Computed values

| crystal | system | method | remark | result |
|---|---|---|---|---|
| AlHF adsorbed on the Al/Rh termination of RhAl(110) | - | RPBE//rev-vdW-DF2 | the same calculation in rev-vdW-DF2 missed its lab check; a bond is so stretched that an adsorbate may be little more than its pieces | ΔE_form with Al(s) and HF(g) as reference states -2.78 eV |
| self-trapped holes (peroxide, charge state +2) in amorphous In-Ga-O (In:Ga = 1:2) | on atoms within a few Å of an O site at the top of the valence band, originally bonded to Ga at 1.84 Å, Ga at 1.88 Å, Ga at 1.96 Å, Fermi level at the conduction band minimum, against the perfect film | DD-PBE0 | a learned potential made the glass; not checked against measurements, and a related check on crystals missed; one site in one model | E_f (q = +2) 4.84 eV |
| interstitial O near the a-HfO2/a-InGaZnO4 interface | 0.5 Å into the amorphous HfO2 from interface 1, bonded to 1 O + 1 Zn at charge +2, bonded to 1 Hf + 1 In + 1 Zn at charge -2, Fermi level at the VBM of amorphous InGaZnO4, against O2 molecules | HISS | one site in one model; its depth differs with its charge; not checked against measurements | E_f (q = +1) -1.28 eV; E_f (q = -1) 3.46 eV |
| CH3CH(CH3)NCHC adsorbed on Si-terminated NiSi2(111) | - | rev-vdW-DF2 | this method missed its lab check | E_f [CH4(g)/NH3(g)/H2(g) reference] 4.61 eV |
| HCOO on Ir(111) with 1.9 preadsorbed MeCp ligands per nm² | 1.61 nm² cell | r2SCAN+rVV10//rev-vdW-DF2 | the same calculation in rev-vdW-DF2 missed its lab check on clean surfaces | E_f [H2O(g)/CH4(g)/H2(g) reference] 1.18 eV |
| CH3C(CH3)CH3 adsorbed on the Mo/N-terminated (001) surface of β-Mo2N | - | RPBE//rev-vdW-DF2 | the same calculation in rev-vdW-DF2 missed its lab check | energy of formation from CH4(g) and H2(g) 3.39 eV |
| atomic H adsorbed on Ru(10-15) precovered with 2.4 (Cp) per nm² | 1.69 nm² cell | rev-vdW-DF2 | this method missed its lab check on clean surfaces; the search may have missed a lower arrangement of the layer | formation energy E_f with respect to gaseous H2 -0.59 eV |
| CH2C(O)O adsorbed on Pt(111) | - | RPBE//rev-vdW-DF2 | the same calculation in rev-vdW-DF2 missed its lab check | E_f [CH4(g)/H2O(g)/H2(g) reference] 4.44 eV |
| fluorine interstitial (F_i) in amorphous In-Ga oxide with In:Ga = 1:1 | at a site where it rests at charge -1 as a fluoride ion, with F bonded to In at 2.21 Å, In at 2.32 Å, In at 2.39 Å, Fermi level at the conduction band minimum, against ½F2 | HISS | a learned potential made the glass; not checked against measurements; one site in one model | E_f (q = -1) -3.72 eV |
| adsorbed Mo(CH3) on Mo(321) | - | rev-vdW-DF2 | this method missed its lab check; some starts fell apart, so it may be short-lived | ΔEf (vs. Mo(s), CH4(g), H2(g)) 0.32 eV |
| absorbed moisture (a single H2O, molecular or as two -OH groups) in amorphous indium-gallium-zinc oxide with a metal atom ratio of 2:3:1 | at a site beside a void where it rests at charge 0 as two hydroxyls, with O bonded to Ga at 1.92 Å, In at 2.26 Å, and O bonded to Ga at 1.85 Å, In at 2.28 Å, Fermi level at the conduction band minimum, against water vapour | DFT-HSE06 | a learned potential made the glass; not checked against measurements, and a related check on crystals missed; without dispersion; one site in one model | E_f (q = 0) -1.03 eV |
| oxygen vacancy in 10:1:1 amorphous In-Ga-Zn oxide (In:Ga:Zn cation ratio) | mean over 7 sites with 4 In around the O site, Fermi level at the conduction band minimum, against ½O2 | DFT-HSE06 | a learned potential made the glass; not checked against measurements; some of its traps are shallow in r2SCAN, and may ionise in a larger cell | E_f (q = 0) 3.16 eV |